- hydroxylated α-cristobalite SiO2(101) (single silanols, 4.9 OH/nm²), band of the O-H stretch of OH bonded to Mg and Si (one mode per cell) at the reacting site after the step Mg-O-H* + HfCl4 → Mg-O-HfCl3* + HCl (earlier: MgCp2 binds at O-H and loses Cp as CpH, then H2O replaces the grafted group's Cp with OH, releasing CpH), 1.6 nm² cell: r2SCAN+rVV10 (remark: not checked against measurements; the product may have lower forms) infrared intensity (per cell, field normal to the surface) 3.0 km/mol